First-principles data

Task: estimate the G0W0 with the Bethe-Salpeter equation (from r2SCAN) result for MgSi(OH)6 (P21).
Answer: lowest zero-momentum exciton energy EX (G0W0/BSE) 8.79 eV and calculated binding energy of the exciton associated with the optical gap 0.80 eV

Q: What does G0W0 with the Wannier-Mott model (from r2SCAN) give for B4 MgSe?
A: The lowest zero-momentum exciton energy EX (G0W0/BSE) is 4.51 eV.

Q: What does G0W0 with the Bethe-Salpeter equation (from r2SCAN) give for Ba3Se2Cl2 (R-3m)?
A: The lowest zero-momentum exciton energy EX (G0W0/BSE) is 4.20 eV and the calculated binding energy of the exciton associated with the optical gap is 0.59 eV.

Task: estimate the G0W0 with the Bethe-Salpeter equation (from r2SCAN) result for Li1 O3 P1 (#15).
Answer: lowest zero-momentum exciton energy EX (G0W0/BSE) 8.86 eV and calculated binding energy of the exciton associated with the optical gap 1.18 eV

Task: estimate the G0W0 with the Bethe-Salpeter equation (from r2SCAN) result for Be1 O3 Si1 (#57).
Answer: lowest zero-momentum exciton energy EX (G0W0/BSE) 8.57 eV and calculated binding energy of the exciton associated with the optical gap 0.96 eV

Task: estimate the G0W0 with the Wannier-Mott model (from r2SCAN) result for Ba1 Lu2 O4 (#62).
Answer: lowest zero-momentum exciton energy EX (G0W0/BSE) 5.05 eV

Task: estimate the G0W0 with the Bethe-Salpeter equation (from r2SCAN) result for Al2 Ca2 O7 Si1 (#4).
Answer: lowest zero-momentum exciton energy EX (G0W0/BSE) 6.99 eV and calculated binding energy of the exciton associated with the optical gap 0.83 eV